First-principles data

low-density non-crystalline InGaZnO4 (mass density 4.75 g/cm³), O atom (bonded to 1 In, 1 Ga and 1 Zn at 1.87 to 2.09 Å), melt-quench model no. 2, without defects | DFT-r2SCAN (remark: such values missed their lab check; a learned potential made the glass) | electric quadrupole coupling constant C_Q of the O-17 nucleus: 5.13 MHz | electric-field-gradient (EFG) asymmetry η: 0.09